First-principles data

r²SCAN run on hexagonal LaRhGa (11-20) surface in P6_3/mmc, 6.5 Å thin film (remark: doubtful: the cell's symmetry or starting geometry may have kept it from a lower structure) finished: D(E) averaged from about 0.2 eV below to about 0.2 eV above EF = 0.866 states/eV per atom
HSE run on cubic Cu3InTiSe4 in P-43m finished: crystallographic density Dx = 4.962 g/cm³, avg. NN distance rNN = 2.485 Å, cell length a = 6.073 Å, mean bond length at the Cu site for 4-fold coordination = 2.553 Å
optB88-vdW run on Ti6GaN, slab cut parallel to the (11-20) plane, roughly 12 angstroms thick, using the ordered phase's crystallographic axes, outermost titanium atoms replaced by hafnium finished: workfunction = 3.7 eV
N12 run on SrZn2F6 in C2/m, (010) surface, 4.0 Å film finished: IP = 8.1 eV
r²SCAN run on monoclinic Ag2Cu3In in Cm (remark: doubtful: it relaxed to a cell whose proportions differ from the given one's by over 8%) finished: bulk modulus K = 113 GPa
GGA-PBEsol run on rhombohedral La3Pd2Ag in R-3c finished: D(E) averaged from about 0.4 eV below to about 0.4 eV above EF = 0.892 states/eV per atom, Hill-averaged shear modulus GH = 12.74 GPa, modulus of elasticity (Hill average) = 35.76 GPa, elastic stiffness c11 = 72.85 GPa, elastic stiffness c12 = 55.61 GPa, elastic stiffness c13 = 52.17 GPa
LDA run on tetragonal Cs4CaF5 in I4/m, neutral V_Cs, calculated in a cell of 30 atoms finished: D(E) averaged from about 0.4 eV below to about 0.4 eV above EF = 0.145 states/eV per atom
r2SCAN+rVV10 run on Fe7Co in P-6m2 (remark: doubtful: the cells may be in different spin or electronic states, so their differences needn't come from the stated change) finished: D(E) averaged from about 0.4 eV below to about 0.4 eV above EF = 1.311 states/eV per atom
vdW-DF3-opt2 run on triclinic In2AlAs2Sb in P1 finished: calculated gap between the highest occupied and lowest unoccupied levels = 0.138 eV
HISS run on monoclinic Na5InS4 (001) surface in P2_1/m, 15.6 Å thin film finished: IP = 5.2 eV
HSE run on rhombohedral AlP3 (11-20) surface in R-3m, 10.6 Å thin film finished: IP = 5.4 eV
optB88-vdW run on Hf3Pd2NiGaAl2, slab cut parallel to the (010) plane, ~12 Å slab cut parallel to {10-10} of the hexagonal parent structure, with Pt occupying the outermost Pd sites finished: D(E) averaged from about 0.2 eV below to about 0.2 eV above EF = 0.574 states/eV per atom
GGA-PBEsol run on full-Heusler MnCo2Ge, In_Mn, site fraction 1/8 finished: D(E) averaged from about 0.4 eV below to about 0.4 eV above EF = 0.427 states/eV per atom, spin polarisation of the electronic states near the Fermi level = 53.60 %, net spin magnetization integrated over the cell = 36.01 Bohr magnetons, highest spin magnetic moment among all atomic sites = 3.045 Bohr magnetons
PET-OMat-S (machine-learned potential) run on SrPtGe3 in I4mm finished: atomic volume = 21 Å³ per atom
r²SCAN run on orthorhombic IrIn5 in Pmma, neutral V_In (site 3 of 4), calculated in a cell of 24 atoms finished: D(E) averaged from about 0.4 eV below to about 0.4 eV above EF = 0.397 states/eV per atom
HSE run on monoclinic Cu4Al (100) surface in P2_1/m, 8.4 Å thin film finished: workfunction = 4.1 eV